Calculated properties

According to r2SCAN meta-GGA, P6_3mc GaN with a substitutional P_N concentration of 6.1×10²⁰ cm⁻³ (1.39% of N sites) (periodic charge-neutral doping, pristine r2SCAN lattice constants, SOC not included) (remark: not checked against measurements) has a doping-induced shift of the lowest sublevel of the split valence band edge of -0.149 eV, a weight of the lowest split VBM level in the spectral function of 31 %, a ΔE on doping of the 2nd-lowest split VBM level of 0.146 eV and a spectral weight of the second-lowest VBM-derived level of 64 %. According to r²SCAN+rVV10//rev-vdW-DF2, the reaction Al(C2H5)(Cp)* → Al(C2H5)* + (Cp)* on Al/Sc-terminated Al3Sc(111) (remark: the same calculation in rev-vdW-DF2 missed its lab check) has an E_TS − E_IS, with the adsorbed reactant as initial state of 0.12 eV. According to G0W0@ωB97X-D3(BJ)//ωB97X-D3(BJ), gaseous ScCl2(NMe2) (name: dichloro(dimethylamido)scandium) (remark: not checked against measurements) has a binding energy of occupied level 7 counted down from the HOMO, degenerate levels counted once of 12.6 eV, a binding energy of occupied level 8 counted down from the HOMO, degenerate levels counted once of 13.6 eV, a binding energy of occupied level 9 counted down from the HOMO, degenerate levels counted once of 14.3 eV, a binding energy of occupied level 10 counted down from the HOMO, degenerate levels counted once of 15.6 eV, a binding energy of occupied level 11 counted down from the HOMO, degenerate levels counted once of 15.9 eV and a binding energy of occupied level 12 counted down from the HOMO, degenerate levels counted once of 16.2 eV. According to HSE06 on r²SCAN geometries, Si-site C at the Si-core 90° partial (Shockley type, basal plane) in SiC in P63mc, hexagonal (4H polytype, Burgers vector 1/3⟨1-100⟩, line along ⟨11-20⟩, glide plane (0001), core structure: glide set, with the double-period reconstruction, one defect per 12.3 Å of line) (remark: not checked against measurements) has an equilibrium charge state q at the dislocation core for E_F = E_VBM + E_g/2 of 0.00 e, a thermodynamically stable defect charge state in bulk, midgap Fermi level of 0.00 e and a Fermi level above the bulk VBM at which the defect at the core changes between charge states +2 and 0 of 0.93 eV. At the DFT-LDA level, tetragonal P42/nmc HfO2 with Mg and Ta substituting 3.12% and 6.25% of the cations, respectively (0 GPa, Hf29Ta2MgO64 quasirandom supercell, single configuration) (remark: not checked against measurements) shows a shortest axis of the pseudocubic unit cell of 5.000 Å, a length of the middle pseudocubic axis of 5.003 Å and a longest pseudocubic lattice parameter of 5.110 Å. At the DFT (PBEsol) level, the band of the bend of OH bonded to two Al (the 3rd highest in wavenumber of 4 such; one mode per cell) at the reacting site after the step O-H* + Si(nPr)Cl3 → O-Si(nPr)Cl2* + HCl on hydroxylated α-Al2O3(0001) with a bridging OH density of 15.3 nm⁻² (cell area 1.4 nm²) (remark: not checked against measurements; the product may have lower forms) shows an IR intensity per cell with the field normal to the surface of 1.6 km/mol. According to transition-state theory on RPBE//r²SCAN+rVV10, the reaction O-AlMeCl* + N2H4 → O-AlCl(NHNH2)* + CH4 (co-reactant's ligand exchange; following O-H* + AlMe2Cl → O-AlMeCl* + CH4; the grafted Al is bonded to one O and one OH of the surface) on α-cristobalite SiO2(101) with 4.9 single silanols per nm² (1.63 nm² cell) (remark: r2SCAN+rVV10 missed its lab check on barriers; a lower path may exist) has a log10 of the number of barrier crossings per second per free site from the gas at 1 Torr and 300 °C of -2.8, a log10 of the number of barrier crossings per second per free site from the gas at 1 Torr and 400 °C of -2.2, a log10 of the first-order rate constant in s⁻¹ for barrier crossing from the adsorbed state at 100 °C of -4.4, a log10 of the first-order rate constant in s⁻¹ for barrier crossing from the adsorbed state at 200 °C of -1.0, a log10 of the first-order rate constant in s⁻¹ for barrier crossing from the adsorbed state at 300 °C of 1.2 and a log10 of the first-order rate constant in s⁻¹ for barrier crossing from the adsorbed state at 400 °C of 2.7. At the r²SCAN + one-dimensional multiphonon theory with HSE06 coupling level, a Hg atom occupying a Ti lattice site in rutile TiO2 in P42/mnm, tetragonal (spin magnetic moments of 1 and 0 μB in charge states +1 and 0, respectively) (remark: one charge is never the lowest (negative U); depends on the cell's size; the host also self-traps holes; other routes probably dominate; such values missed their lab check badly, and real capture can be far faster) shows a hole capture cross section by direct multiphonon emission at 300 K for the defect in charge state 0 of 3.8e-19 cm². According to PBEsol with a finer k-mesh on r²SCAN+rVV10 geometries, an MFM capacitor of tetragonal (P4mm) PbZr0.5Ti0.5O3 (001) with its TiC(001) top and bottom electrodes shorted (17 cation planes thick, ending in (Zr,Ti)O2, ordered alloy, rock-salt TiC strained to fit the film, abrupt single-domain model) (remark: the same calculation in r2SCAN+rVV10 missed its lab check; the electrode is strained by up to 7.7%; carriers spilled into the film in r2SCAN+rVV10, so barriers and fields reflect a pinned band edge, not the interface; includes any change in the interface's bonding) has a change in electron barrier height on polarisation reversal (pointing away from the electrode minus towards it) of 1.05 eV. At the PBEsol ΔSCF on r²SCAN+rVV10 geometries level, a surface Hf atom (bonded to 5 O, and to Cl of the adsorbate; 0.8 Å below the adsorbate-free surface's top heavy atom; one of 2 alike) beside reacted SiCl4 (split into Cl3Si (on Hf and O) and Cl (on Hf)) on HfO2(001) (monoclinic, clean surface) (surface coverage 0.95 nm⁻²) (remark: its lab check passed, but had no case like this; the surface is metastable, as it has a lower form; includes a rearrangement of the slab; its calibration, in a metal, may not carry over; other products may be lower; less sure for a transition metal in a compound) shows a binding energy E_b of the hafnium 4f7/2 level with respect to the vacuum level of the surface without adsorbates (calibrated to one measured line) of 21.60 eV. According to r²SCAN-D4//ωB97X-D3(BJ), the gas-phase oxidative addition Rh(hfac)(CO)2 + N2H4 → Rh(hfac)(NH2)2(CO)2 (hfac: hexafluoroacetylacetonate) (remark: the same calculation in ωB97M-V missed its lab check on activation energies; spin-contaminated) has an enthalpy of activation at 298 K (singlet pathway, from separated reactants) of 144.4 kJ mol⁻¹. At the CCSD(T)//ωB97X-D3(BJ) level, the gas-phase dissociation TaCl3(OMe) → TaCl3 + OCH3 (remark: not checked against measurements; a ground state's spin is unsure) shows a bond cleavage energy at 0 K of 4.52 eV. At the HSE06 on r²SCAN geometries level, an O atom (bonded to 1 Ga and 3 Zn; 3.18 Å from the defect) at an O vacancy holding one H (charge -1; as H on metal; the missing O was bonded to 2 Ga and 2 Zn; nearest metals Ga at 1.1 Å, Ga at 1.7 Å, Zn at 2.3 Å, Zn at 2.4 Å and Zn at 3.5 Å) in amorphous Ga-Zn oxide (Ga:Zn = 1:1) (remark: such values missed their lab check; a learned potential made the glass; metals trap two of the electrons) shows a ¹⁷O C_Q of -2.25 MHz. At the LAK ΔSCF on r²SCAN geometries level, a Zn atom (neighbours O at 1.95, 1.96 and 1.97 Å; H at 1.70 Å; nearest metal Ga at 2.96 Å; 1.7 Å from the defect) at interstitial H (charge -1; as H on metal; nearest metals Zn at 1.7 Å, Ga at 1.7 Å, Ga at 2.6 Å, Ga at 2.6 Å and Ga at 3.3 Å) in amorphous Ga-Zn-O with Ga:Zn = 5:1 (remark: not checked against measurements; a learned potential made the glass; usually not the lowest form at this charge; without the cell's charged background, about 0.2 eV higher per unit of positive charge) shows a core-electron binding energy shift ΔCEBE of Zn 2p from the Zn mean in the defect-free film of 0.05 eV. According to TASK, Ga substituting for As near the interface of Al2O3 with the cation-terminated In0.5Ga0.5As(001) surface (interface 1, upper (001) surface of In0.5Ga0.5As, cation-terminated, adjoining Al2O3: site 5.0 Å within In0.5Ga0.5As, bonded to 2 Ga + 2 In) (remark: one site in one model; the same calculation in HSE06 missed its lab check) has an E_t − E_v (0/-1), In0.5Ga0.5As of 0.32 eV and an E_t − E_v (-1/-2), In0.5Ga0.5As of 0.73 eV. According to harmonic transition-state theory on RPBE//rev-vdW-DF2, Pt(111): cyclo[CH2CH2CH2CHCH]* → cyclo[CH2CH2CHCHCH]* + H* has a log10 of the forward rate constant in s⁻¹ at 200 °C of 4.9, a log10 of the forward rate constant in s⁻¹ at 300 °C of 6.4, a log10 of the forward rate constant in s⁻¹ at 400 °C of 7.5, a log10 of the reverse rate coefficient in s⁻¹ per surface site at 300 °C, for unit coverages of the reacting species of 5.5 and a log10 of the reaction probability per incident gas molecule at 300 °C of -8.7. According to r²SCAN+rVV10 with HSE06 band edges, an Y atom occupying a Bi lattice site in BiSbTe3 in P2/m, monoclinic (ordered alloy) (remark: this method missed its lab check) has a sole stable charge state of 0.00 e. At the PBEsol on rescaled r²SCAN geometries level, interstitial carbon paired with off-centre substitutional fluorine on the iridium site in Ir in Fm-3m, cubic (supercell, N_sites = 108) (remark: not checked against measurements; may include binding to the vacancy beside F; the interaction reaches far, so further shells and periodic images may matter) shows a binding energy of the lowest-energy configuration found (positive = attractive) of 1.472 eV. According to harmonic transition-state theory on rev-vdW-DF2, the reaction MoCp(CO)2(NO)* → MoCp(CO)2* + NO* on Mo(321) precovered with 6.6 CO per nm² (1.67 nm² cell) (remark: this method missed its lab check on clean surfaces' barriers; the saddle has no imaginary mode on a rigid slab; the layer rearranges into a higher form than its reference, and a lower one may exist; may be too fast, as any rise to the separated fragments isn't counted) has a log10 of the forward rate constant in s⁻¹ at 200 °C of 4.0, a log10 of the forward rate constant in s⁻¹ at 300 °C of 5.5, a log10 of the forward rate constant in s⁻¹ at 400 °C of 6.7 and a log10 of the unblocked reaction probability per gas-surface encounter at 300 °C (no blocking by the layer) of 0.0. At the HSE06 (relaxed in HSE06) level, interstitial H in amorphous Ga-Sn oxide (Ga:Sn = 1:1) (mean over sites) (remark: a learned potential made the glass; not checked against measurements; only 5 of 12 sites gave a value) shows a ΔE‡ of the lowest-barrier hop from H on metal to hydroxyl, defect charge -1 of 0.61 eV. At the r²SCAN+rVV10 level, the etch step (*Ge)2GeH2 + H(g) → (*Ge)GeH3 + *Ge• (H• breaking the Ge-Ge back bond; once the site has reacted with 1 H2) on (111) surface of germanium with every outermost atom terminated by a single hydrogen atom (1.25 nm² surface cell) (remark: not checked against measurements; includes the relief of any strain from the step before) shows a reaction energy from separated reactants to product of -1.33 eV. At the rev-vdW-DF2 on r²SCAN+rVV10 geometries level, the reaction Si-O + HBr → Si-Br + H-O of one molecule with one Si-O bond in amorphous phase of Hf2Si2O5N2 (for one representative 1.67 Å Si–O bond, attacked Si coordinated by 2 O and 2 N, leaving O by 2 Si, Si–O–Si angle 129°) (remark: the same calculation in r2SCAN+rVV10 missed its lab check on reaction energies; a learned potential made the glass; other bonds change too; the search is unsure in glasses with a metal) shows a reaction energy relative to the gas-phase molecule and the pristine glass (negative = exothermic) of 1.36 eV. At the r²SCAN + one-dimensional multiphonon theory with HSE06 coupling level, Mn on B's site in BN in F-43m (net spin 1 μB at charge +1 and 2 μB at charge 0, in a metastable form at charge 0) (remark: a lower electronic state was found; other routes probably dominate; such values missed their lab check badly, and real capture can be far faster) shows a hole capture cross section by direct multiphonon emission at 300 K for the defect in charge state 0 of 5.5e-20 cm². According to ωB97M-V/SMD//B3LYP-D4, the F⁻-mediated aqueous cleavage, with NH4⁺, of the Si-Si bond of Si(OH)F-Si on a cage edge, in a ten-atom silicon cluster model capped with H mimicking a (100) face (3 extra explicit H2O, [preassociated etchant] = 1 M, associative mechanism) (remark: this method missed its lab check) has a maximum Gibbs energy rise from the reactants or any minimum to a later transition state at 25 °C of 25.1 kJ mol⁻¹ and a base-10 logarithm of the per-bond Eyring rate in s⁻¹ at 25 °C and a pre-associated etchant concentration of 1 mol L⁻¹ of 8.4. According to rev-vdW-DF2, the reaction Hf(N(CH3)2)4* → Hf(N(CH3)2)3* + N(CH3)2* on Si-terminated HfSi(210) (axes b < c < a) (remark: this method puts whole depositions too far uphill) has an energy of reaction with all species adsorbed separately of -0.46 eV. At the r²SCAN+rVV10 level, the reaction SiH2Cl2(g) → SiHCl2* + H* (dissociative adsorption) at neighbouring atoms of two dimers in one row (bare Si and bare Si) on clean Si(001)-2×1 (2.36 nm² cell) (remark: not checked against measurements) shows an adsorption energy prior to reaction, negative for binding of -0.49 eV. At the LAK on r²SCAN geometries level, a Ga atom (bonded to 4 O; 3.08 Å from the defect) at an O vacancy (charge +2; the missing O was bonded to 1 Ga and 3 Zn; nearest metals Zn at 2.2 Å, Zn at 2.4 Å, Zn at 2.8 Å, Ga at 2.9 Å and Ga at 3.1 Å) in amorphous Ga-Zn-O with Ga:Zn = 1:5 (remark: such values missed their lab check; a learned potential made the glass; includes a lasting rearrangement of the glass) shows a ⁷¹Ga QCC (C_Q) of 22.4 MHz. According to PBEsol ΔSCF on r²SCAN+rVV10 geometries, a Cl atom (bonded to Ta, and to Rh of the surface; one of 2 alike) of intact adsorbed TaCl5 on clean Rh(111) (surface coverage 1.01 nm⁻²) (remark: not checked against measurements) has a ΔE_B(Cl 2p3/2) + Φ(adsorbate-free surface), relative to the average over 5 Cl bonded to Ta in gaseous TaCl5 of -1.85 eV. According to DFT-LDA, the 8-formula-unit perovskite SrZrO3 cell containing 2 In in place of Zr and 1 vacant O site (unstressed, most stable arrangement identified, Pm space group) (remark: not checked against measurements) has a theoretical band gap of 2.47 eV. According to r²SCAN molecular dynamics, the N primary knock-on atom (PKA) in Si2N2O (sinoite-type, c < b < a setting, 3-coordinated by Si, 200-atom cell, T = 0 K, PKA direction ~3° from [010], 26° from the closest bond direction, passing 0.6 Å from the N atom 2.8 Å ahead) (remark: this method missed its lab check in oxides; from the kinematics of one head-on collision with a free atom) has a kinematic threshold energy E_th of incident Xe ions for any lasting lattice damage of 74.6 eV and a knock-on threshold E_th (incident electron energy, any stable defect) of 145 keV. At the LC-ωPBE-D3(BJ)/SMD//B3LYP-D4 with no outer waters level, the aqueous conversion of [TaO(C5H7O2)2(OH)] (distorted octahedral, singlet, ligand bound by 4 carbonyl O) to [TaO(C5H7O2)(C5H8O2)(OH)2] (octahedral, singlet, ligand bound by 3 carbonyl O, protonated at carbonyl O) (balanced by liquid water; ligand, in any protonation state: acetylacetonate) (remark: not checked against measurements) shows a Gibbs energy change under standard-state conditions at 25 °C of 26.9 kJ mol⁻¹. At the r2SCAN meta-GGA level, brittle cleavage along a (100) sheet of Al solutes occupying Cu lattice sites in Cu in Fm-3m, cubic (Al areal density 3.92 nm⁻², i.e. 1 per 4 in-plane primitive cells, uncharged cell, interlayer spacing 1.79 Å at the cut) shows a rigid decohesion energy at an opening of 0.25 Å of 0.266 J m⁻², a rigid decohesion energy at an opening of 0.45 Å of 0.679 J m⁻², a rigid decohesion energy at an opening of 0.56 Å of 0.934 J m⁻², a rigid decohesion energy at an opening of 0.65 Å of 1.143 J m⁻², a rigid decohesion energy at an opening of 0.9 Å of 1.690 J m⁻² and a rigid decohesion energy at an opening of 1.4 Å of 2.501 J m⁻².